Ru_Ti defect 5.1 Å beneath the Si/Ti-terminated (0001) surface of Ti5Si3 by rev-vdW-DF2 -> distance from Ru to the nearest Ti 3.02 Å
(001)-oriented ferroelectric PbZr0.5Ti0.5O3 film (P4mm) sandwiched between short-circuited rhodium-terminated RhAl(001) electrodes, 17 cation planes thick, ending in PbO, ordered alloy, CsCl-type RhAl strained to fit the film, abrupt single-domain model by PBEsol with a finer k-mesh on r2SCAN+rVV10 geometries (remark: the same calculation in r2SCAN+rVV10 missed its lab check; the electrode is strained by up to 5.2%; includes any change in the interface's bonding) -> change in the electron barrier on polarization switching (pointing away from the electrode minus toward it) 0.46 eV
SiCl2F2 adsorbed on the Ru/Si-terminated (110) facet of RuSi with CsCl-type structure at an F precoverage of 12.3 per nm², simulation cell of 0.97 nm² in the surface plane by r2SCAN+rVV10//rev-vdW-DF2 (remark: the same calculation in rev-vdW-DF2 missed its lab check on clean surfaces; the surface itself rearranges; the layer rearranges into a lower form than its reference; the layer has a lower arrangement that the search missed; may include a further rebuilding of the surface) -> adsorption energy (negative if bound) -0.54 eV, change in adsorption energy from the clean surface (positive if weaker) -0.12 eV
a-In–Ga–Zn–O with cation ratio In:Ga:Zn = 2:1:3, O atom (bonded to 1 In, 1 Ga and 2 Zn at 1.93 to 2.30 Å), quenched sample no. 5, free of defects by HSE06 on r2SCAN geometries (remark: such values missed their lab check; a learned potential made the glass) -> quadrupole coupling C_Q of ¹⁷O -2.05 MHz
bilayer of H-WSeTe (Se-W-Te from the bottom) midway between AbA BaB and AbA CbC stacking, stacking order: bottom → top, anions: uppercase by HSE06-D3(BJ) on r2SCAN+rVV10 geometries (remark: not checked against measurements; sensitive to the layer spacing, which this method didn't relax) -> energy relative to AbA BaB stacking 54.93 meV per unit cell
gas-phase abstraction Ru(MeCp)2 + Cl → Ru(cyclo[C(CH2)CHCHCHCH])(MeCp) + HCl by r2SCAN-D4//ωB97X-D3(BJ) (remark: the same calculation in ωB97M-V missed its lab check on transition metals' reaction enthalpies) -> reaction enthalpy at 298 K -63.5 kJ/mol
tetragonal PbTiO3 in P4mm, Na on Pb's site by DD-RSH-CAM (remark: a charge may not be stable; a further charge may be stable; this method missed its lab check) -> highest stable charge 1 e
intermediate minimum on the potential energy surface for the gas-phase oxidative addition RhH(PF3)3 + H2 → RhH3(PF3)3, singlet state, old and new bonds both present by r2SCAN-D4//ωB97X-D3(BJ) (remark: not checked against measurements) -> enthalpy at 298 K relative to the separated reactants -41.1 kJ/mol